First-principles data

1. Rb₂In₃Re₅O₂₀ (C2/c): DFT-r2SCAN shear modulus 7 GPa, Young's modulus 18 GPa
2. LiCuHgSiS₄ (I4̄): DFT-HSE06 calculated least direct gap 2.21 eV, density 4.44 g/cm³, energy above competing phases 4 meV/atom
3. MnCoPtSn (F4̄3m): DFT-r2SCAN energy of formation -0.37 eV per atom
4. CsThCuPo₃ (Cmcm): r2SCAN+rVV10 density 7.69 g/cm³, energy above competing phases 10 meV/atom, cohesive energy 4.01 eV/atom
5. La₁₅Ni₉O₃₂ (P1): r2SCAN+U largest atomic moment 1.63 μB, magnetisation 0.08 T, lead of parallel spins over the best other order -25 meV per magnetic atom
6. PbCdTeO₆ (P3̄1c): DFT-r2SCAN density 7.84 g/cm³, energy above competing phases 82 meV/atom, cohesive energy 3.63 eV/atom
7. Ca3Mo2Si3O12 (Ia-3d): r2SCAN+U net moment 0.00 μB per atom
8. 1T-VS₂: r2SCAN+D4 shear modulus 30 GPa, Young's modulus 72 GPa
9. Ni3Al2Si3 (R-3m): DFT-r2SCAN energy of formation -0.52 eV per atom
10. Cu2MgSiTe3S (Cm): r2SCAN+rVV10 calculated band gap 1.17 eV
11. Mg7Zn3Ni5O15 (Imm2): DFT-HSE06 net moment 0.00 μB per atom
12. Ag₃InF₆ (P3̄1c): a fit to the RPA's screening (on r2SCAN's bands) inverse range of the screening 1.40 Å⁻¹
13. CsTaO₃ (C2/m): DFT-HSE06 calculated band gap 5.06 eV
14. Ti₁₃Rh₄Pt₁₅N₆ (Pm3̄m): DFT-PBEsol bulk modulus 259 GPa
15. Gd₃Ir (Pnma): DFT-r2SCAN density 9.82 g/cm³, energy above competing phases 5 meV/atom, cohesive energy 5.33 eV/atom, states at Fermi level 0.74 per eV per atom
16. Ge7As5 (Pbam): DFT-r2SCAN density 4.14 g/cm³, energy above competing phases 14 meV/atom, cohesive energy 3.49 eV/atom
17. SmScS₃ (Pnma): DFT-r2SCAN density 4.43 g/cm³, energy above competing phases -6 meV/atom
18. YbSiN₂ (I4̄2d): DFT-r2SCAN shear modulus 72 GPa, Young's modulus 187 GPa
19. TaS₂ (P6̄c2): r2SCAN+rVV10 energy of formation -1.20 eV per atom [lab value: TaS2 (hexagonal): formation enthalpy -354 kJ/mol, or -1.223 eV/atom (298 K)]
20. Mg3Zn11O14 (Cm): r2SCAN+rVV10 density 5.15 g/cm³, energy above competing phases 26 meV/atom, cohesive energy 4.21 eV/atom
21. Ba₃Nb₄O₁₃ (P4/mmm): DFT-r2SCAN volume 16.7 Å³ per atom
22. K₂BeSiS₄ (P2/c): DFT-r2SCAN net moment 0.00 μB per atom
23. TlAgMgCdSe₄ (Pc), (010) surface: DFT-r2SCAN ionization potential 6.00 eV
24. Cs2Ge4O9 (P63/m): DFT-r2SCAN energy of formation -1.88 eV per atom